polar orthorhombic (Pca21) HfO2 with Eu on 6.25% of the cation sites and compensating vacancies on 1.56% of the O sites (stress-free, one quasi-random Hf30Eu2O63 cell, uniform polarization reversal with oxygen crossing the cation planes, through Pbcm) was studied in GGA-PBEsol (remark: the same calculation in r2SCAN+rVV10 missed its lab check; real films switch at far lower fields), where its ideal coercive field from the steepest point of the switching energy profile, forward equals 18.2 MV/cm and its intrinsic coercive field for backward switching, from the steepest slope of the energy path equals 18.3 MV/cm.
Within LDA, a bilayer of GaSe-type GaInSe2 (Se-Ga-In-Se from the bottom) on GaSe-type GaInSe2 (Se-In-Ga-Se from the bottom) sliding from AbbA BccB to AbbA CaaC stacking (site order: bottom to top, uppercase = anion) (remark: not checked against measurements) is found to have a shear DW energy (FK model) of 0.725 eV/nm, a γDW (tensile, Frenkel-Kontorova) of 1.194 eV/nm and a Frenkel–Kontorova width of a tensile-type domain wall of 5.73 nm.
V segregant at the Ti-terminated Mo(110)/TiN(111) coincidence interface (1 solute per 0.98 nm², 14:13 surface unit cell match, twist angle 0.8°, TiN strain 0.2% and -2.7%) was studied in RPBE (remark: the same calculation in r2SCAN missed its lab check; an idealized interface, with no sites tried inside the TiN), where its Rice-Wang change in work of separation per solute atom, solute on the TiN fracture surface (negative if embrittling) equals 1.27 eV.
Within CCSD(T) with measured sublimation enthalpies, the reaction MoCp2Cl2(g) + 6 H2(g) → Mo(s) + 5 C2H4(g) + 2 HCl(g) is found to have a change in enthalpy on reaction, ΔH, at 298 K of 0.64 eV.
Within harmonic transition-state theory on optB88-vdW//rev-vdW-DF2, splitting of chemisorbed MoOBr into adsorbed MoO and a bromine adatom on Si-terminated Mo₅Si₃(110) (remark: the same calculation in rev-vdW-DF2 missed its lab check on barriers; the barrier may be too low, as DFT didn't follow the whole path) is found to have a 200 °C forward rate constant, log10(k/s⁻¹) of 0.6, a 300 °C forward rate constant, log10(k/s⁻¹) of 2.9, a 400 °C forward rate constant, log10(k/s⁻¹) of 4.4 and a lg(k_rev/s⁻¹) at 300 °C, site-normalised, unit coverages of 3.8.
Within HSE06, the Be-Al pair (Be_Ga–Al_Ga) in gallium nitride (charge 0, spin 1/2, about Cs symmetry, nucleus: Ga with 4 N at 1.94 to 1.95 Å, 4.39 Å from the atom with the most spin, mean of 2 alike) (remark: the isotropic part lacks core polarization) is found to have a Fermi contact term for ⁶⁹Ga of -6.63 MHz and an anisotropic part (A∥ − a_iso)/2 of the ⁶⁹Ga hyperfine interaction of 0.74 MHz.
Within r²SCAN, an O atom (bonded to 2 Ga and 1 Zn; 3.97 Å from the defect) at an O vacancy (charge 0; the missing O was bonded to 3 Ga; nearest metals Ga at 1.4 Å, Ga at 1.7 Å, Ga at 2.4 Å, Ga at 3.5 Å and In at 3.6 Å) in amorphous phase of In-Ga-Zn-O with 1:4:1 cation stoichiometry (remark: not checked against measurements; a learned potential made the glass; with the core hole its sign may differ) is found to have an initial-state contribution to the O 1s binding energy shift from the average over O atoms in the defect-free film of 0.13 eV and an O 1s BE shift (initial state only, same atom, defective minus pristine) of 0.10 eV.
The reaction AsH3(g) → AsH2* + H* (dissociative adsorption; AsH2 goes to the In atom and H to the As atom) at a threefold atom at the trench's edge and the dimer atom that it bears (bare In and bare As) on bare InAs(001)-β2(2×4) (A = 2.96 nm² per surface cell) was studied in r²SCAN+rVV10, where its ZPE(TS) − ZPE(adsorbed state) equals -0.09 eV, its zero-point energy correction to the transition-state energy relative to the separated reactants equals -0.05 eV, its ΔZPE_ads before reaction equals 0.05 eV and its ZPE(product) − ZPE(separated reactants) equals 0.03 eV.
Within rev-vdW-DF2, the band of the scissor of NH2 bonded to Si (one mode per cell) at the reacting site before the step N-H* + SiCl4 → N-SiCl3* + HCl on β-Si₃N₄(0001) surface terminated with 6.0 NH₂ and 6.0 NH per nm² (in-plane cell area of 1.5 nm²) (remark: such values missed their lab check in r2SCAN+rVV10) is found to have a band position (harmonic approximation) of 1479 cm^-1.
Within r²SCAN with a full core hole, an O atom (neighbours In at 2.11 Å (which has 5 O), In at 2.19 Å (6 O), In at 2.31 Å (6 O), In at 2.34 Å (6 O), In at 2.62 Å (6 O); 2.44 Å from the defect) at an O vacancy (charge +2; the missing O was bonded to 3 In; nearest metals In at 2.2 Å, In at 2.3 Å, In at 2.4 Å, In at 3.1 Å and In at 3.2 Å) in amorphous In2O3 (remark: such values missed their lab check; a learned potential made the glass) is found to have an O K-edge absorption onset shift relative to the same atom without the defect of -0.01 eV and a centre-of-gravity shift of the O K-edge absorption spectrum with respect to the same atom in the defect-free cell of -0.26 eV.
a short-circuited metal-insulator-metal stack (metal: W(110), insulator: wurtzite Al₀.₆₇Sc₀.₃₃N(0001)) (8 cation planes thick, ordered alloy with zigzag chains of the rarer cation, bcc W strained to fit the film, abrupt single-domain model, polarized from bottom to top, with one N moved from the film's outermost layer into the electrode at the bottom interface, one per 83 Å², neutral cell) was studied in PBEsol on r²SCAN+rVV10 geometries (remark: not checked against measurements), where its film-to-electrode N transfer energy ΔE equals 1.69 eV.
Cd on In's site next to Sn on In's site in zinc-blende InP (F-43m) (charge 0, atom: Cd with 4 P at 2.54 to 2.58 Å, part of the defect) was studied in r²SCAN ΔSCF (remark: such values missed their lab check, which had only other elements; one k-point can split like atoms by about 0.3 eV), where its Cd 3d XPS chemical shift vs. Cd on the In site (q = -1) equals 0.30 eV, its initial-state component of the Cd 3d XPS chemical shift, referenced to cadmium substituting for indium in the -1 charge state equals 0.30 eV and its final-state contribution to the Cd 3d core-level shift relative to Cd on the In site in charge state -1 equals 0.00 eV.
Within r²SCAN, a free-standing (100) nanofilm (thickness 0.43 nm) of tetragonal ditungsten nitride (I4₁/amd) (number of atomic layers N = 2) is found to have a separation of atomic planes 1 and 2 from the top after relaxation of 2.086 Å.
one Ag atom filling a single Si vacancy 2.1 Å beneath the Sc-terminated (010) facet of ScSi (lattice constants c < a < b) was studied in rev-vdW-DF2 (remark: this method missed its lab check on pure metals), where its formation energy of substitutional Ag on the Si site (referenced to the elemental solids) equals 1.58 eV and its segregation energy E_seg with respect to the same type of site at a depth of 5.4 Å (negative if this site is favoured) equals -0.20 eV.
Within PBEsol on r²SCAN+rVV10 geometries, Na-substituted BaTiO₃ perovskite (2 Na replacing Ba, 1 O vacancy, 8-f.u. cell) (configuration: lowest-energy found, stress: none, space group: Pm, axes: pseudocubic (a ≤ b ≤ c)) (remark: not checked against measurements) is found to have an avg. Ba Born effective charge (BEC, aa component) of 2.69 e, a site-averaged b-axis Born effective charge of barium of 2.74 e, a mean cc component of the Born effective charge tensor of Ba of 2.81 e, an avg. Na Born effective charge (BEC, aa component) of 1.09 e, a site-averaged b-axis Born effective charge of sodium of 1.27 e and a mean cc component of the Born effective charge tensor of Na of 1.14 e.
The reaction Sn-O-H* + ZrCl4 → Sn-O-ZrCl3* + HCl (next cycle's ligand exchange; following O-H* + SnCl4 → O-SnCl3* + HCl and then O-SnCl3* + H2O → O-SnCl2(OH)* + HCl and then O-SnCl2(OH)* + H2O → O-SnCl(OH)2* + HCl and then O-SnCl(OH)2* + H2O → O-Sn(OH)3* + HCl; the grafted Sn is bonded to one O and one OH of the surface) on α-cristobalite SiO₂(101) at a hydroxyl coverage of 4.9 nm⁻² (one OH per silanol Si) (in-plane supercell area of 1.63 nm²) was studied in r²SCAN+rVV10 (remark: not checked against measurements; includes a rearrangement of the surface; the starting surface has a lower form), where its E(pre-reaction complex) − E(surface) − E(gas-phase reactant) equals -1.80 eV.
Within r²SCAN+rVV10, a C atom (in C2H7N, which has no bond to the surface; bonded to 3 H and N; one of 2 alike) of reacted Hf(NMe2)4 (split into C6H19HfN3 (with H from the slab, on Hf and O) and C2H7N (with H from the slab, with no bond to the surface)) on hydroxylated m-HfO₂(1̄11) surface with terminal OH, bridging OH and H₂O coverages of 2.3, 2.3 and 2.3 nm⁻² (0.76 nm⁻² coverage) (remark: other products may be lower) is found to have a shortest C–H bond of 1.09 Å, a maximum bond distance r_max(C–H) of 1.10 Å, a carbon–nitrogen bond length of 1.46 Å and a vertical position with respect to the top non-H surface atom prior to adsorption of 2.3 Å.
A C atom (in C6H5CoO; bonded to H, 2 C and Co; one of 4 alike) of the adsorbed product of the step CoCp(CO)2 → Co(C5H5)(CO)* + CO* on clean Ti(0001) (0.84 nm⁻² coverage) was studied in RPBE ΔSCF on r²SCAN+rVV10 geometries (remark: not checked against measurements; the product may have lower forms), where its core-level C 1s binding-energy shift (relative to C bonded to H, 2 C and Co in gaseous CoCp(CO)2, after adding the adsorbate-free surface's work function) equals -1.97 eV.
Within rev-vdW-DF2, the reaction Zr(N(CH3)2)4(g) + 3 Al(C2H5)3(g) → ZrAl3(s) + 4 CH3NCH2(g) + 9 C2H4(g) + 13/2 H2(g) (remark: this method missed its lab check, putting depositions too far uphill) is found to have a ZPE-uncorrected reaction energy (electronic energies only) of 12.54 eV, a Gibbs reaction energy at 200 °C, all gases at 1 bar each of 1.00 eV, a Gibbs reaction energy at 300 °C, all gases at 1 bar each of -1.00 eV and a Gibbs reaction energy at 400 °C, all gases at 1 bar each of -3.00 eV.
Within r²SCAN, Mo replacing Al (Mo_Al) in corundum (alumina) (total spin moment of 3 μB in the 0 charge state and 2 μB in the -1 charge state) is found to have an offset ΔQ of the potential energy curve minima for charge states 0 and -1 of 1.38 amu^½ Å and a largest atom displacement on changing charge state, 0/-1 of 0.10 Å.
Within r²SCAN+rVV10, a surface Zr atom (bonded to 5 O, and to O of the adsorbate; 1.1 Å below the adsorbate-free surface's top heavy atom) beside intact adsorbed CF3COOH on clean (1̄11) face of ZrO₂ in the monoclinic phase (0.75 nm⁻² coverage) (remark: at best metastable, as a reacted form is lower; a bond of the surface opens) is found to have a shortest Zr–O bond of 2.05 Å, a maximum bond distance r_max(Zr–O) of 2.25 Å and a Zr(surface)-O(adsorbate) bond distance of 2.07 Å.
Within r²SCAN, Ge substituting for Al at the (112)[1-10] symmetric tilt grain boundary in θ-CuAl2 (most stable site, one solute atom per 0.83 nm²) is found to have a shortest Ge–Cu interatomic distance involving the solute of 2.43 Å, a shortest Ge–Al interatomic distance involving the solute of 2.62 Å, a net atomic charge of the Ge solute (Bader) of -1.00 e and a Voronoi atomic volume of segregated Ge of 17.5 Å³.
Within optB88-vdW//rev-vdW-DF2, the SiH₄* → SiH₃* + H* elementary reaction on Si-terminated PtSi ((011) facet, axes b < a < c) with an F precoverage of 10.1 per nm² (in-plane cell area 1.58 nm²) (remark: the same calculation in rev-vdW-DF2 missed its lab check on clean surfaces' barriers; the layer has a lower arrangement that the search missed; the surface itself rearranges; counts from the reactant's rearranged layer; the top may be too high, as its layer is in a higher form than the reactant's; may include a further rebuilding of the surface; the barrier may be too low, as DFT didn't follow the whole path) is found to have an ETS − E(gas-phase reactant) of 0.79 eV.
TaAl3 (I4/mmm) (D022 structure, under a constant hydrostatic tension of 2 GPa, in shear on (001) along [010], other stresses relaxed, stress and strain counted from the hydrostatic state) was studied in r²SCAN (remark: past the first instability in r2SCAN), where its true shear stress at a shear strain of 21% equals 17.1 GPa, its true shear stress at a shear strain of 24.5% equals 18.1 GPa, its true shear stress at a shear strain of 28% equals 18.6 GPa, its true shear stress at a shear strain of 29.7% equals 18.6 GPa, its true shear stress at a shear strain of 31.5% equals 18.6 GPa and its true shear stress at a shear strain of 33.2% equals 18.3 GPa.
Co-doped Σ3 (112)[11̄0] symmetric tilt grain boundary of fcc Rh (A = 0.71 nm² per solute) was studied in RPBE (remark: only its sign in r2SCAN was checked against measurements), where its solute-induced change in the work of separation per solute atom in the Rice-Wang model, solute staying where cleavage leaves it (negative = embrittling) equals 0.01 eV.
The recoil ejection of GeH from the surface of Si0.5Ge0.5(100), with OH on each dimer's Si and H on its Ge, on alternate sides of the row (kick along the outward normal to the group GeH as a whole, which has 2 Ge-Ge and 1 Ge-Si bonds to the surface and whose Ge lies 2.09 Å below the highest atom, 1.22 nm² cell at 0 K) was studied in r²SCAN, where its mean length of its Ge-Ge bonds to the surface before the kick equals 2.45 Å, its Ge–Si internuclear separation for the bond holding it to the surface before the recoil is applied equals 2.47 Å, its Ge–H distance inside the group before the recoil kick equals 1.55 Å and its summed Bader atomic charges of the moiety before the momentum kick equals -0.09 e.
Within r²SCAN, an O atom (bonded to 3 Zn; to 4 Zn without the defect; 3.64 Å from the defect) at interstitial H (charge -1; as a hydroxyl; nearest metals Zn at 2.5 Å, Zn at 2.5 Å, Zn at 2.6 Å, Zn at 2.6 Å and Zn at 2.9 Å) in amorphous oxide of Ga and Zn in the atomic ratio 1:5 (remark: such values missed their lab check; a learned potential made the glass; it may ionize in a larger cell; metals trap two of the electrons, and in HSE06 such forms are almost never as stable as charge +1; includes a lasting rearrangement of the glass) is found to have a ¹⁷O QCC (C_Q) of 3.20 MHz and an EFG asymmetry parameter η of 0.40.
the reaction SiCl3F* → SiCl3* + F* on Si-terminated HfSi(210) (axes b < c < a) was studied in harmonic transition-state theory on RPBE//rev-vdW-DF2 (remark: the path may rise further; only an estimate, as no saddle converged; further bonds break past the saddle), where its lg(k_rev/s⁻¹) at 300 °C, site-normalised, unit coverages equals -1.8 and its reactive sticking coefficient at 300 °C (log10) equals -6.7.
Within CCSD(T)//ωB97X-D3(BJ), the gas-phase ion-pair formation e⁻ + MoCp(NH2)2 → Mo(NH2)2⁺ + Cp⁻ + e⁻ (remark: not checked against measurements; a ground state's spin is unsure) is found to have a thermodynamic threshold (T = 0 K) of 8.59 eV.
A surface Ni atom (bonded to 5 Si, and to Zn of the adsorbate; 0.1 Å below the adsorbate-free surface's top heavy atom) beside intact adsorbed ZnEt2 on clean NiSi(010) slab (Miller indices referred to the Pnma cell with b shortest) (0.44 nm⁻² coverage) was studied in r²SCAN ΔSCF on r²SCAN+rVV10 geometries (remark: its lab check passed, but had no case like this; the thin slab distorts; the surface is metastable, as it has a lower form; at best metastable, as a reacted form is lower), where its Ni 2p3/2 CLS relative to the substrate component equals -0.74 eV, its Ni 2p3/2 initial-state shift vs. the substrate line equals -0.68 eV and its final-state contribution to the Ni 2p3/2 core-level shift relative to the substrate peak equals -0.06 eV.
an isolated slab with 6 metal-atom layers built from bulk ferroelectric Pca21 Hf₀.₅Zr₀.₅O₂ in the (100) orientation (polar along c, Hf and Zr alternating plane by plane, 1×2 supercell, clean, 2 Ga replacing Hf and 1 missing O per 51 Å² cell, dopants placed in the surface cation layer of the face that had the lower vacuum level prior to doping) was studied in PBEsol on r²SCAN+rVV10 geometries (remark: the same calculation in r2SCAN+rVV10 missed its lab check; the doped film is only metastable; the doped film is only metastable with the dopants in the middle), where its segregation energy of Ga from the film's middle, negative if favorable equals -1.249 eV per Ga.
Within ωB97M-V/SMD//B3LYP-D4 with 12 explicit outer waters, [Fe(C₂HO₄)(H₂O)₄]+ (solvent: water) (octahedral, quintet, ligand bound by 2 carboxyl O, protonated at carboxyl O; ligand, in any protonation state: oxalate) is found to have a total charge on the outer waters from IAO population analysis of 0.43 e.